DFT results

Formula, Case, Method, Remark, Result
clean (0001) surface of ruthenium, "C atom (bonded to 3 H and C; one of 2 alike) of intact adsorbed AlMe2(OiPr), coverage = 0.99/nm2", r2SCAN on r2SCAN+rVV10 geometries, "at best metastable, as a reacted form is lower", "Bader charge of C (ground state) 0.07 e; Bader charge of C (with the core hole, counting its charge) -1.10 e; adsorbate's gain of Bader electrons with the core hole (which overstates the charge transfer) 0.43; range of the initial-state C 1s shifts over the like atoms (highest less lowest) 0.16 eV"
bond scission of adsorbed CH₂C(O)CHC(CH)O that gives CH₂C(O)CHC(C)O* and H* on molybdenum (111), -, r2SCAN+rVV10//rev-vdW-DF2, the same calculation in rev-vdW-DF2 missed its lab check, activation barrier from the adsorbed reactant 0.26 eV
amorphous In-Ga-Zn oxide (In:Ga:Zn = 4:1:1), "O atom (bonded to 2 In and 1 Ga; 3.31 Å from the defect) at an O vacancy holding one H (charge -1; as H on metal; the missing O was bonded to 4 In; nearest metals Ga at 1.7 Å, In at 1.7 Å, In at 1.8 Å, In at 3.2 Å and Zn at 3.6 Å)", LAK on r2SCAN geometries, "such values missed their lab check; a learned potential made the glass; it may ionize in a larger cell; metals trap two of the electrons, and in HSE06 such forms are almost never as stable as charge +1", quadrupole coupling C_Q of ¹⁷O 3.81 MHz
adsorbed layer of Br atoms on Si-terminated TaSi₂(10-12), slab area 1.53 × 10⁻¹⁴ cm² per cell, optB88-vdW//rev-vdW-DF2, "not checked against measurements; the surface itself rearranges; may be far too high, as forms that rebuild the surface were set aside", "mean formation energy per adsorbate (9.8 per nm², against Br2(g)) -1.44 eV; mean formation energy per adsorbate (10.5 per nm², against Br2(g)) -1.37 eV"